Relaxed structures from a DFT study of these cases:
- bis(acetylacetonato)dioxomolybdenum adsorbed on Cu2O(100) with 5.6 bridging OH per nm² (a model of copper's native oxide)
- the reaction O-H* + MoO2(acac)2 → O-MoO2(acac)* + Hacac (MoO2(acac)2 = bis(acetylacetonato)dioxomolybdenum) on Cu2O(100) with 5.6 bridging OH per nm² (a model of copper's native oxide)
- the reaction O-H* + MoO2(acac)2 → O-MoO(OH)(acac)2* (MoO2(acac)2 = bis(acetylacetonato)dioxomolybdenum) on Cu2O(100) with 5.6 bridging OH per nm² (a model of copper's native oxide)

They can include metastable forms and reference structures, such as a clean host or a free molecule. Learned potentials proposed many of the starting structures, and made any amorphous part.

A slab (C5Cu64H22MoO44), relaxed in r2SCAN+rVV10 with the first 56 atoms held:
136
Lattice="11.9648 0 0 0 11.9648 0 0 0 32.5" pbc="T T F"
H 2.984 0.804 6.008
H 8.967 0.816 6.012
H 5.975 3.802 6.002
H 11.955 3.81 6.005
H 2.991 6.791 6.003
H 8.97 6.787 6
H -0.001 9.783 6.015
H 5.982 9.79 6.003
O 5.976 2.989 6.521
O 11.957 2.994 6.521
O 2.989 5.976 6.522
O 8.971 5.975 6.521
O 5.98 8.975 6.521
O 11.962 8.967 6.53
O 2.984 11.954 6.526
O 8.966 11.963 6.525
Cu 1.565 0.014 7.71
Cu 4.402 0.014 7.711
Cu 7.549 0.019 7.712
Cu 10.384 0.017 7.71
Cu 1.411 3.013 7.706
Cu 4.558 3.011 7.706
Cu 7.394 3.013 7.707
Cu 10.54 3.014 7.707
Cu 1.57 6.001 7.706
Cu 4.406 5.999 7.708
Cu 7.552 5.999 7.706
Cu 10.388 6.001 7.708
Cu 1.416 8.988 7.714
Cu 4.563 8.997 7.706
Cu 7.397 8.995 7.708
Cu 10.542 8.988 7.713
O 5.975 0.001 8.656
O 2.984 2.988 8.651
O 8.967 2.99 8.653
O 5.98 5.982 8.652
O 11.962 5.983 8.652
O 2.992 8.972 8.655
O 8.968 8.971 8.656
O 11.957 11.963 8.655
Cu 2.983 1.487 9.714
Cu 5.978 1.505 9.71
Cu 8.969 1.488 9.714
Cu 11.958 1.503 9.708
Cu 2.985 4.491 9.708
Cu 5.98 4.481 9.716
Cu 8.97 4.493 9.71
Cu 11.96 4.482 9.714
Cu 2.989 7.469 9.715
Cu 5.978 7.486 9.708
Cu 8.969 7.469 9.718
Cu 11.961 7.485 9.71
Cu 2.986 10.476 9.71
Cu 5.977 10.464 9.718
Cu 8.969 10.476 9.71
Cu 11.958 10.46 9.715
O 0.022 2.988 10.789
O 5.954 2.99 10.791
O 3.026 5.976 10.79
O 8.969 5.98 10.791
O 5.963 8.968 10.791
O 11.909 8.971 10.789
O 2.962 11.963 10.794
O 9.024 11.963 10.785
Cu 7.458 3.022 11.844
Cu 10.473 5.983 11.847
Cu 1.443 8.982 11.847
Cu 4.448 8.982 11.845
Cu 4.49 11.959 11.824
Cu 7.528 11.96 11.842
Cu 1.494 -0.001 11.903
Cu 10.486 0.013 11.89
Cu 1.503 2.968 11.882
Cu 4.478 2.966 11.888
Cu 10.49 3.029 11.852
Cu 1.528 5.976 11.852
Cu 4.509 5.954 11.883
Cu 7.497 5.974 11.888
Cu 7.427 8.963 11.905
Cu 10.43 8.953 11.881
O 8.972 3.076 12.885
O 0.016 5.978 12.897
O 2.937 8.983 12.904
O 6.013 11.924 12.853
O 11.961 0.015 12.977
O 2.99 2.954 12.967
O 6.01 5.938 12.959
O 8.938 8.966 12.96
Cu 8.926 1.472 13.781
Cu 2.952 7.399 13.843
Cu 5.787 10.35 13.821
Cu 9.054 10.602 13.792
Cu 3.118 1.387 13.919
Cu 6.027 1.491 13.879
Cu 0.011 1.594 13.909
Cu 0.035 4.421 13.869
Cu 6.01 4.375 13.917
Cu 2.977 4.546 13.881
Cu 9.038 4.613 13.886
Cu 9.052 7.407 13.918
Cu 0.022 7.546 13.852
Cu 5.81 7.498 13.895
Cu 0.005 10.394 13.898
Cu 3.068 10.543 13.879
O 8.989 0.071 14.958
O 5.933 2.926 15.049
O 2.914 5.984 15.043
O 5.455 8.924 14.981
O 11.95 3.024 15.074
O 9.092 5.995 15.112
O 0.035 8.952 15.057
O 3.202 11.932 15.093
H 0.895 8.948 15.497
H 4.081 11.9 15.503
H 0.786 3.019 15.612
H 3.724 6.004 15.569
H 9.953 5.984 15.551
H 6.649 2.904 15.696
H 6.05 9.055 15.738
O 6.356 11.656 15.756
Mo 7.958 11.523 16.422
H 6.956 6.979 16.454
O 7.445 9.589 16.933
O 9.832 10.742 17.14
C 8.085 8.528 17.346
C 7.228 7.313 17.462
H 0.311 10.289 17.493
O 7.998 0.752 17.618
C 9.427 8.493 17.648
C 10.253 9.631 17.561
H 7.745 6.496 17.959
H 6.307 7.561 17.993
H 9.852 7.562 17.996
H 0.113 8.575 17.985
C 11.665 9.58 18.049
H 11.673 9.886 19.1

A slab (C5Cu64H22MoO44), relaxed in r2SCAN+rVV10 with the first 56 atoms held:
136
Lattice="11.9648 0 0 0 11.9648 0 0 0 32.5" pbc="T T F"
H 2.984 0.804 6.008
H 8.967 0.816 6.012
H 5.975 3.802 6.002
H 11.955 3.81 6.005
H 2.991 6.791 6.003
H 8.97 6.787 6
H -0.001 9.783 6.015
H 5.982 9.79 6.003
O 5.976 2.989 6.521
O 11.957 2.994 6.521
O 2.989 5.976 6.522
O 8.971 5.975 6.521
O 5.98 8.975 6.521
O 11.962 8.967 6.53
O 2.984 11.954 6.526
O 8.966 11.963 6.525
Cu 1.565 0.014 7.71
Cu 4.402 0.014 7.711
Cu 7.549 0.019 7.712
Cu 10.384 0.017 7.71
Cu 1.411 3.013 7.706
Cu 4.558 3.011 7.706
Cu 7.394 3.013 7.707
Cu 10.54 3.014 7.707
Cu 1.57 6.001 7.706
Cu 4.406 5.999 7.708
Cu 7.552 5.999 7.706
Cu 10.388 6.001 7.708
Cu 1.416 8.988 7.714
Cu 4.563 8.997 7.706
Cu 7.397 8.995 7.708
Cu 10.542 8.988 7.713
O 5.975 0.001 8.656
O 2.984 2.988 8.651
O 8.967 2.99 8.653
O 5.98 5.982 8.652
O 11.962 5.983 8.652
O 2.992 8.972 8.655
O 8.968 8.971 8.656
O 11.957 11.963 8.655
Cu 2.983 1.487 9.714
Cu 5.978 1.505 9.71
Cu 8.969 1.488 9.714
Cu 11.958 1.503 9.708
Cu 2.985 4.491 9.708
Cu 5.98 4.481 9.716
Cu 8.97 4.493 9.71
Cu 11.96 4.482 9.714
Cu 2.989 7.469 9.715
Cu 5.978 7.486 9.708
Cu 8.969 7.469 9.718
Cu 11.961 7.485 9.71
Cu 2.986 10.476 9.71
Cu 5.977 10.464 9.718
Cu 8.969 10.476 9.71
Cu 11.958 10.46 9.715
O 0.012 2.989 10.784
O 5.937 2.992 10.789
O 2.992 5.977 10.789
O 8.997 5.977 10.788
O 0 8.97 10.794
O 5.995 8.97 10.794
O 2.954 11.961 10.794
O 8.981 11.962 10.79
Cu 7.441 2.988 11.845
Cu 10.479 2.982 11.843
Cu 4.469 11.955 11.84
Cu 1.487 2.968 11.879
Cu 4.446 2.979 11.87
Cu 1.511 5.982 11.875
Cu 4.488 5.993 11.859
Cu 7.506 5.983 11.857
Cu 10.489 5.978 11.862
Cu 1.49 8.982 11.871
Cu 4.501 8.981 11.87
Cu 7.493 8.969 11.869
Cu 10.487 8.971 11.885
Cu 1.475 11.947 11.891
Cu 10.434 11.948 11.913
Cu 7.486 11.957 11.859
O 5.975 0.005 12.895
O 8.965 2.952 12.875
O 0.013 5.988 12.94
O 6.002 6.007 12.905
O 2.994 8.986 12.928
O 8.991 8.988 12.95
O 2.965 2.963 12.965
O 11.941 11.929 12.962
Cu 8.892 1.342 13.768
Cu 5.886 1.61 13.812
Cu 8.987 4.513 13.832
Cu 9.02 7.378 13.84
Cu 8.861 10.597 13.847
Cu 3.107 1.393 13.914
Cu 0.002 1.545 13.889
Cu 0.031 4.403 13.868
Cu 5.957 4.452 13.87
Cu 3 4.559 13.875
Cu 3.012 7.41 13.869
Cu 6.076 7.548 13.891
Cu 0.03 7.557 13.893
Cu 0.013 10.364 13.916
Cu 5.993 10.388 13.851
Cu 3.122 10.536 13.906
O 5.784 3.026 15.001
O 11.961 2.98 15.048
O 9.031 5.936 15.007
O 6.024 8.97 15.047
O 8.77 0.025 15.073
O 2.994 5.99 15.051
O 0.019 8.953 15.116
O 3.209 11.941 15.093
H 9.878 5.898 15.471
H 4.076 11.943 15.532
H 0.812 2.97 15.565
H 3.818 5.983 15.555
H 0.862 8.96 15.589
H 6.815 9.071 15.596
H 6.499 2.94 15.655
O 6.065 11.875 16.142
Mo 7.686 0.271 16.558
H 10.191 8.273 16.58
O 7.767 1.971 16.728
H 8.608 7.555 16.846
O 8.242 10.122 16.79
C 9.395 8.141 17.325
C 8.89 9.494 17.683
H 9.791 7.604 18.184
O 7.985 0.101 18.559
C 9.13 10.036 18.959
C 8.616 11.257 19.346
H 9.671 9.445 19.683
H 9.291 0.736 20.742
C 8.748 11.754 20.748
H 7.754 11.962 21.148
H 9.26 11.04 21.388

A slab (Cu64H16O40), relaxed in r2SCAN+rVV10 with the first 56 atoms held:
120
Lattice="11.9648 0 0 0 11.9648 0 0 0 32.5" pbc="T T F"
H 2.984 0.804 6.008
H 8.967 0.816 6.012
H 5.975 3.802 6.002
H 11.955 3.81 6.005
H 2.991 6.791 6.003
H 8.97 6.787 6
H -0.001 9.783 6.015
H 5.982 9.79 6.003
O 5.976 2.989 6.521
O 11.957 2.994 6.521
O 2.989 5.976 6.522
O 8.971 5.975 6.521
O 5.98 8.975 6.521
O 11.962 8.967 6.53
O 2.984 11.954 6.526
O 8.966 11.963 6.525
Cu 1.565 0.014 7.71
Cu 4.402 0.014 7.711
Cu 7.549 0.019 7.712
Cu 10.384 0.017 7.71
Cu 1.411 3.013 7.706
Cu 4.558 3.011 7.706
Cu 7.394 3.013 7.707
Cu 10.54 3.014 7.707
Cu 1.57 6.001 7.706
Cu 4.406 5.999 7.708
Cu 7.552 5.999 7.706
Cu 10.388 6.001 7.708
Cu 1.416 8.988 7.714
Cu 4.563 8.997 7.706
Cu 7.397 8.995 7.708
Cu 10.542 8.988 7.713
O 5.975 0.001 8.656
O 2.984 2.988 8.651
O 8.967 2.99 8.653
O 5.98 5.982 8.652
O 11.962 5.983 8.652
O 2.992 8.972 8.655
O 8.968 8.971 8.656
O 11.957 11.963 8.655
Cu 2.983 1.487 9.714
Cu 5.978 1.505 9.71
Cu 8.969 1.488 9.714
Cu 11.958 1.503 9.708
Cu 2.985 4.491 9.708
Cu 5.98 4.481 9.716
Cu 8.97 4.493 9.71
Cu 11.96 4.482 9.714
Cu 2.989 7.469 9.715
Cu 5.978 7.486 9.708
Cu 8.969 7.469 9.718
Cu 11.961 7.485 9.71
Cu 2.986 10.476 9.71
Cu 5.977 10.464 9.718
Cu 8.969 10.476 9.71
Cu 11.958 10.46 9.715
O 5.989 2.989 10.791
O 11.949 2.99 10.79
O 2.991 5.977 10.79
O 8.971 5.977 10.79
O 0.013 8.97 10.792
O 5.98 8.97 10.789
O 2.977 11.963 10.792
O 8.958 11.962 10.79
Cu 1.482 2.997 11.856
Cu 4.493 2.985 11.858
Cu 7.474 2.981 11.875
Cu 10.462 2.985 11.873
Cu 1.503 5.98 11.868
Cu 4.488 5.978 11.858
Cu 7.485 5.969 11.87
Cu 10.464 5.976 11.861
Cu 1.506 8.97 11.866
Cu 4.498 8.972 11.875
Cu 7.475 8.966 11.858
Cu 10.485 8.966 11.863
Cu 1.48 11.962 11.859
Cu 4.466 11.953 11.869
Cu 7.467 11.953 11.867
Cu 10.445 11.961 11.87
O 2.987 3.002 12.915
O 8.968 2.98 12.943
O 0 5.98 12.923
O 5.984 5.968 12.928
O 3.001 8.978 12.939
O 8.981 8.964 12.914
O 5.966 11.939 12.927
O 11.947 11.961 12.931
Cu 2.94 1.432 13.866
Cu 8.97 1.405 13.884
Cu 5.982 1.546 13.868
Cu 0.014 1.572 13.878
Cu 5.97 4.399 13.879
Cu 11.963 4.405 13.864
Cu 3.033 4.567 13.876
Cu 8.981 4.555 13.884
Cu 3.016 7.397 13.871
Cu 8.992 7.399 13.871
Cu 6.003 7.538 13.877
Cu 0.013 7.555 13.866
Cu 0.026 10.388 13.881
Cu 5.992 10.372 13.881
Cu 8.985 10.528 13.871
Cu 2.948 10.558 13.874
O 6.032 2.968 15.042
O 2.931 0.018 15.057
O 11.957 2.994 15.061
O 3.007 5.983 15.066
O 8.945 5.984 15.053
O 0.012 8.966 15.064
O 5.955 8.952 15.06
O 8.931 11.941 15.053
H 2.095 0.012 15.538
H 5.256 2.941 15.613
H 0.814 3.023 15.567
H 3.83 6.012 15.571
H 9.737 5.979 15.605
H 0.836 8.937 15.566
H 6.75 8.959 15.607
H 9.719 11.948 15.61

A slab (C10Cu64H30MoO46), relaxed in r2SCAN+rVV10 with the first 56 atoms held:
151
Lattice="11.9648 0 0 0 11.9648 0 0 0 32.5" pbc="T T F"
H 2.984 0.804 6.008
H 8.967 0.816 6.012
H 5.975 3.802 6.002
H 11.955 3.81 6.005
H 2.991 6.791 6.003
H 8.97 6.787 6
H -0.001 9.783 6.015
H 5.982 9.79 6.003
O 5.976 2.989 6.521
O 11.957 2.994 6.521
O 2.989 5.976 6.522
O 8.971 5.975 6.521
O 5.98 8.975 6.521
O 11.962 8.967 6.53
O 2.984 11.954 6.526
O 8.966 11.963 6.525
Cu 1.565 0.014 7.71
Cu 4.402 0.014 7.711
Cu 7.549 0.019 7.712
Cu 10.384 0.017 7.71
Cu 1.411 3.013 7.706
Cu 4.558 3.011 7.706
Cu 7.394 3.013 7.707
Cu 10.54 3.014 7.707
Cu 1.57 6.001 7.706
Cu 4.406 5.999 7.708
Cu 7.552 5.999 7.706
Cu 10.388 6.001 7.708
Cu 1.416 8.988 7.714
Cu 4.563 8.997 7.706
Cu 7.397 8.995 7.708
Cu 10.542 8.988 7.713
O 5.975 0.001 8.656
O 2.984 2.988 8.651
O 8.967 2.99 8.653
O 5.98 5.982 8.652
O 11.962 5.983 8.652
O 2.992 8.972 8.655
O 8.968 8.971 8.656
O 11.957 11.963 8.655
Cu 2.983 1.487 9.714
Cu 5.978 1.505 9.71
Cu 8.969 1.488 9.714
Cu 11.958 1.503 9.708
Cu 2.985 4.491 9.708
Cu 5.98 4.481 9.716
Cu 8.97 4.493 9.71
Cu 11.96 4.482 9.714
Cu 2.989 7.469 9.715
Cu 5.978 7.486 9.708
Cu 8.969 7.469 9.718
Cu 11.961 7.485 9.71
Cu 2.986 10.476 9.71
Cu 5.977 10.464 9.718
Cu 8.969 10.476 9.71
Cu 11.958 10.46 9.715
O 0.013 2.989 10.795
O 5.93 2.992 10.797
O 3.052 5.979 10.782
O 8.929 5.979 10.781
O 5.998 8.97 10.785
O 11.962 8.969 10.784
O 2.954 11.962 10.799
O 8.984 11.961 10.8
Cu 1.541 5.928 11.817
Cu 10.465 5.907 11.78
Cu 1.491 8.994 11.844
Cu 1.475 0.046 11.897
Cu 4.455 0.008 11.863
Cu 7.476 0.004 11.859
Cu 10.467 0.024 11.897
Cu 7.425 2.909 11.868
Cu 10.47 2.915 11.852
Cu 1.488 2.979 11.899
Cu 4.459 2.981 11.914
Cu 4.519 5.97 11.889
Cu 7.447 5.964 11.863
Cu 4.507 9.009 11.851
Cu 7.482 9.024 11.864
Cu 10.476 9.038 11.853
O 0.01 5.878 12.822
O 5.963 0.02 12.911
O 8.95 2.805 12.891
O 2.996 9.022 12.887
O 8.986 9.097 12.918
O 11.954 0.045 12.992
O 2.965 2.98 12.999
O 5.995 5.962 12.981
Cu 8.984 4.427 13.734
Cu 11.878 7.464 13.732
Cu 0.093 10.32 13.745
Cu 3.066 7.445 13.809
Cu 9.032 7.473 13.751
Cu 5.961 1.567 13.9
Cu 0.005 4.365 13.865
Cu 5.988 4.383 13.918
Cu 2.937 4.579 13.908
Cu 5.991 7.554 13.891
Cu 5.98 10.425 13.876
Cu 2.954 10.541 13.906
Cu 8.994 1.339 13.995
Cu 2.922 1.423 13.969
Cu 11.887 1.586 14
Cu 8.939 10.595 13.965
O 9.01 5.95 14.746
O 11.913 8.865 14.884
O 3.029 6.055 15.006
O 5.934 8.996 15.043
O 0.021 3.031 15.139
O 6.005 2.967 15.107
O 3.025 11.936 15.094
O 8.891 11.933 15.223
H 9.753 5.912 15.374
H 2.24 6.227 15.547
H 5.186 2.964 15.618
H 6.721 9.001 15.602
H 11.253 3.222 15.748
H 2.328 11.826 15.756
H 9.662 11.823 15.802
H 1.159 4.563 16.616
Mo 11.828 9.134 16.709
O 10.353 7.768 16.777
H 2.366 9.298 16.801
O 10.923 10.561 16.82
O 10.453 4.915 16.861
O 1.028 7.191 16.874
O 1.616 9.902 16.865
H 7.914 3.626 16.998
H 8.405 9.471 17.058
H 2.632 5.09 17.433
C 1.55 4.98 17.548
C 9.392 5.059 17.492
C 9.287 7.582 17.513
C 8.585 3.835 17.841
C 0.941 6.322 17.8
C 8.825 6.334 17.855
C 8.549 8.818 17.926
H 9.244 2.975 17.959
H 1.343 4.282 18.357
H 7.894 6.306 18.407
H 7.588 8.587 18.382
H 9.156 9.399 18.626
H 7.97 3.969 18.73
O 11.786 8.846 18.737
C 0.365 6.571 19.061
C 11.847 7.796 19.478
H 0.346 5.756 19.77
C 11.357 7.997 20.878
H 10.3 8.273 20.85
H 11.893 8.832 21.333
H 11.48 7.106 21.488

A slab (Cu64H16O40), relaxed in r2SCAN+rVV10 with the first 56 atoms held:
120
Lattice="11.9648 0 0 0 11.9648 0 0 0 32.5" pbc="T T F"
H 2.984 0.804 6.008
H 8.967 0.816 6.012
H 5.975 3.802 6.002
H 11.955 3.81 6.005
H 2.991 6.791 6.003
H 8.97 6.787 6
H -0.001 9.783 6.015
H 5.982 9.79 6.003
O 5.976 2.989 6.521
O 11.957 2.994 6.521
O 2.989 5.976 6.522
O 8.971 5.975 6.521
O 5.98 8.975 6.521
O 11.962 8.967 6.53
O 2.984 11.954 6.526
O 8.966 11.963 6.525
Cu 1.565 0.014 7.71
Cu 4.402 0.014 7.711
Cu 7.549 0.019 7.712
Cu 10.384 0.017 7.71
Cu 1.411 3.013 7.706
Cu 4.558 3.011 7.706
Cu 7.394 3.013 7.707
Cu 10.54 3.014 7.707
Cu 1.57 6.001 7.706
Cu 4.406 5.999 7.708
Cu 7.552 5.999 7.706
Cu 10.388 6.001 7.708
Cu 1.416 8.988 7.714
Cu 4.563 8.997 7.706
Cu 7.397 8.995 7.708
Cu 10.542 8.988 7.713
O 5.975 0.001 8.656
O 2.984 2.988 8.651
O 8.967 2.99 8.653
O 5.98 5.982 8.652
O 11.962 5.983 8.652
O 2.992 8.972 8.655
O 8.968 8.971 8.656
O 11.957 11.963 8.655
Cu 2.983 1.487 9.714
Cu 5.978 1.505 9.71
Cu 8.969 1.488 9.714
Cu 11.958 1.503 9.708
Cu 2.985 4.491 9.708
Cu 5.98 4.481 9.716
Cu 8.97 4.493 9.71
Cu 11.96 4.482 9.714
Cu 2.989 7.469 9.715
Cu 5.978 7.486 9.708
Cu 8.969 7.469 9.718
Cu 11.961 7.485 9.71
Cu 2.986 10.476 9.71
Cu 5.977 10.464 9.718
Cu 8.969 10.476 9.71
Cu 11.958 10.46 9.715
O 5.969 2.99 10.792
O 11.946 2.99 10.789
O 2.994 5.977 10.79
O 8.979 5.977 10.791
O 5.976 8.971 10.79
O 11.958 8.97 10.79
O 2.991 11.962 10.792
O 8.978 11.962 10.789
Cu 1.471 2.985 11.866
Cu 4.472 2.985 11.862
Cu 7.458 2.986 11.869
Cu 10.456 2.987 11.868
Cu 1.507 5.977 11.869
Cu 4.491 5.98 11.858
Cu 7.489 5.975 11.866
Cu 10.469 5.975 11.869
Cu 1.485 8.967 11.861
Cu 4.488 8.967 11.868
Cu 7.471 8.967 11.862
Cu 10.471 8.968 11.869
Cu 1.504 11.958 11.87
Cu 4.489 11.955 11.858
Cu 7.489 11.961 11.866
Cu 10.467 11.96 11.868
O 2.971 2.982 12.931
O 8.956 2.984 12.93
O 0.007 5.977 12.929
O 5.989 5.981 12.926
O 2.984 8.964 12.924
O 8.971 8.967 12.927
O 0.004 11.959 12.931
O 5.988 11.955 12.924
Cu 3.022 1.411 13.882
Cu 8.969 1.413 13.878
Cu 5.961 1.563 13.871
Cu 11.96 1.569 13.874
Cu 5.96 4.408 13.872
Cu 11.962 4.404 13.873
Cu 3.025 4.554 13.882
Cu 8.968 4.556 13.876
Cu 3 7.388 13.865
Cu 8.981 7.398 13.878
Cu 0.02 7.549 13.877
Cu 5.993 7.554 13.872
Cu 0.016 10.387 13.877
Cu 5.992 10.382 13.872
Cu 3 10.541 13.865
Cu 8.984 10.536 13.878
O 5.987 2.985 15.049
O 11.928 2.986 15.058
O 3.007 5.977 15.064
O 8.92 5.978 15.053
O 5.946 8.968 15.062
O 11.959 8.968 15.061
O 3.003 11.952 15.063
O 8.924 11.955 15.055
H 9.71 0.003 15.615
H 0.772 2.987 15.585
H 5.183 2.984 15.582
H 3.832 6.011 15.562
H 9.704 5.966 15.616
H 0.804 8.97 15.586
H 6.75 8.969 15.596
H 3.828 11.92 15.563

A slab (C5Cu64H22MoO44), relaxed in r2SCAN+rVV10 with the first 56 atoms held:
136
Lattice="11.9648 0 0 0 11.9648 0 0 0 32.5" pbc="T T F"
H 2.984 0.804 6.008
H 8.967 0.816 6.012
H 5.975 3.802 6.002
H 11.955 3.81 6.005
H 2.991 6.791 6.003
H 8.97 6.787 6
H 5.982 9.79 6.003
H 11.963 9.783 6.015
O 5.976 2.989 6.521
O 11.957 2.994 6.521
O 2.989 5.976 6.522
O 8.971 5.975 6.521
O 5.98 8.975 6.521
O 11.962 8.967 6.53
O 2.984 11.954 6.526
O 8.966 11.963 6.525
Cu 1.565 0.014 7.71
Cu 4.402 0.014 7.711
Cu 7.549 0.019 7.711
Cu 10.384 0.017 7.71
Cu 1.411 3.013 7.706
Cu 4.558 3.011 7.706
Cu 7.394 3.013 7.707
Cu 10.54 3.014 7.707
Cu 1.57 6.001 7.707
Cu 4.406 5.999 7.708
Cu 7.552 5.999 7.706
Cu 10.388 6.001 7.708
Cu 1.416 8.988 7.714
Cu 4.563 8.997 7.707
Cu 7.397 8.995 7.708
Cu 10.542 8.988 7.713
O 5.975 0.001 8.656
O 2.984 2.989 8.651
O 8.967 2.991 8.653
O 5.98 5.982 8.652
O 11.962 5.983 8.652
O 2.992 8.972 8.655
O 8.968 8.971 8.656
O 11.957 11.963 8.655
Cu 2.983 1.487 9.713
Cu 5.978 1.505 9.71
Cu 8.969 1.488 9.714
Cu 11.959 1.503 9.708
Cu 2.985 4.491 9.708
Cu 5.98 4.481 9.716
Cu 8.97 4.493 9.71
Cu 11.96 4.482 9.714
Cu 2.989 7.469 9.715
Cu 5.978 7.486 9.708
Cu 8.969 7.469 9.718
Cu 11.961 7.485 9.71
Cu 2.986 10.476 9.71
Cu 5.977 10.463 9.717
Cu 8.969 10.476 9.71
Cu 11.958 10.46 9.715
O 5.992 2.991 10.789
O 11.917 2.988 10.785
O 3.002 5.978 10.788
O 8.941 5.978 10.795
O 0.01 8.97 10.795
O 5.983 8.97 10.792
O 3.013 11.962 10.786
O 8.976 11.962 10.79
Cu 1.455 2.982 11.844
Cu 4.493 2.989 11.844
Cu 10.457 5.978 11.84
Cu 7.468 3.003 11.882
Cu 10.429 2.993 11.872
Cu 1.509 5.977 11.859
Cu 4.455 5.987 11.912
Cu 7.462 5.988 11.891
Cu 1.51 8.966 11.869
Cu 4.506 8.965 11.883
Cu 7.472 8.953 11.871
Cu 10.482 8.953 11.873
Cu 10.471 11.944 11.861
Cu 1.524 11.954 11.858
Cu 4.505 11.957 11.86
Cu 7.494 11.955 11.875
O 2.978 3.012 12.876
O 11.962 5.96 12.894
O 3.01 8.949 12.947
O 8.974 8.948 12.931
O 0.02 11.932 12.906
O 5.996 11.948 12.937
O 8.947 3.005 12.966
O 5.963 6.007 12.962
Cu 3.008 1.452 13.835
Cu 11.876 4.357 13.817
Cu 2.92 4.622 13.772
Cu 2.895 7.339 13.846
Cu 0.018 7.545 13.846
Cu 3.043 10.557 13.841
Cu 8.983 1.41 13.878
Cu 11.946 1.521 13.874
Cu 6.006 1.568 13.866
Cu 5.973 4.426 13.888
Cu 9.095 4.575 13.914
Cu 9.109 7.398 13.906
Cu 5.993 7.572 13.915
Cu 0.098 10.389 13.887
Cu 6.013 10.379 13.891
Cu 8.995 10.524 13.871
O 3.058 0.031 15.012
O 11.779 2.944 15.01
O 5.962 2.99 15.047
O 0.056 8.965 15.041
O 2.805 5.946 15.07
O 9.201 5.992 15.092
O 6.001 8.984 15.115
O 8.979 11.944 15.053
H 3.907 0.069 15.471
H 10.07 5.988 15.525
H 6.773 3.001 15.571
H 0.854 8.868 15.581
H 6.845 8.976 15.585
H 9.803 11.951 15.556
H 0.533 3.029 15.659
O 0.093 6.052 16.105
Mo 1.711 5.707 16.55
H 4.219 9.651 16.615
O 1.809 4.011 16.738
O 2.288 7.808 16.783
H 2.642 10.389 16.852
C 3.414 9.795 17.347
C 2.883 8.452 17.704
H 3.798 10.333 18.211
O 1.926 5.896 18.565
C 3.038 7.936 19.001
C 2.504 6.718 19.375
H 3.532 8.54 19.748
H 3.094 5.299 20.835
C 2.55 6.245 20.791
H 1.533 6.041 21.132
H 3.02 6.971 21.45
